Formula & Space group & System & Method & Result \\
\hline
ordered Ac$_{2}$Te$_{0.5}$Se$_{0.5}$S$_{2}$ & P2$_{1}$/m, monoclinic & - & r²SCAN+rVV10 & formation enthalpy -2.41 eV per atom \\
Ti7In2Ga2B8 & P-6m2 & - & r2SCAN meta-GGA & volume per atom 12.2 Å^3/atom \\
Li$_{4}$Zn$_{3}$S$_{5}$ & R3m, rhombohedral & P-for-S substitution & the study of a defect (r²SCAN, against HSE06's band edges) & acceptor-related photoluminescence band maximum ħω_max 1.63 eV; E$_{form}$ (mid-gap Fermi level, growth conditions favoring the defect) 0.54 eV \\
AcNbO$_{4}$ & P2/c, monoclinic & - & r²SCAN+rVV10 & volume per atom 14.6 Å^3/atom \\
Sr2PtO3 & Imm2 & (010) surface & r²SCAN+rVV10 & surface formation energy 0.90 J/m² \\
MgZrRh$_{2}$ & P4/mmm, tetragonal & (110) surface & r2SCAN meta-GGA & surface formation energy 1.77 J/m² \\
Hf2RuAu & P4/nmm & - & r2SCAN meta-GGA & area-weighted mean surface energy from the Wulff construction 1.77 J/m²; percentage area of the main crystallographic form in the equilibrium habit 21 %; equilibrium morphology flatness 1.13; elongation of the Wulff shape 1; Wulff crystal sphericity 0.94; E$_{f}$ of a 5 nm nanoparticle -0.343 eV per atom \\
KInB2N2 & P31m & (0001) surface & r2SCAN meta-GGA & surface formation energy 0.04 J/m² \\
Hf$_{2}$RuTl$_{2}$ & I4/mmm, tetragonal & - & r2SCAN meta-GGA & formation enthalpy -0.14 eV per atom \\
Cu$_{3}$Al$_{2}$W$_{2}$O$_{12}$ & Pn$\bar{3}$, cubic & - & r²SCAN+U & largest atomic magnetic moment 0.69 μ_B; magnetisation μ$_{0M}$ 0.00 T; energy gain of the FM state over the most stable alternative spin configuration -1 meV per magnetic atom \\
CrMn4Si2 & P4/nmm & - & r2SCAN meta-GGA & formation enthalpy -0.24 eV per atom \\
norbergite-type Fe$_{3}$BO$_{6}$ & - & - & r²SCAN+U & calculated smallest direct gap 2.19 eV \\
Zr$_{2}$Ga$_{3}$ & Fdd2, orthorhombic & - & r2SCAN meta-GGA & calculated E$_{gap}$ 0.00 eV \\
NbNiSe$_{2}$ & Pmna, orthorhombic & (010) surface, spin polarisation off & r²SCAN+rVV10 & work function 4.97 eV \\
CuMo$_{2}$N$_{3}$ & P$\bar{6}$m2, hexagonal & compare: mixture & DFT-LDA & calculated E$_{g}$ (LDA) 0.00 eV \\
Mg$_{2}$OSe & Pmmn, orthorhombic & - & the study of doping limits (r²SCAN, against HSE06's band edges) & n-type doping limit below the CBM 0.38 eV; lowest Fermi level attainable by p-type doping, referenced to the VBM -0.16 eV \\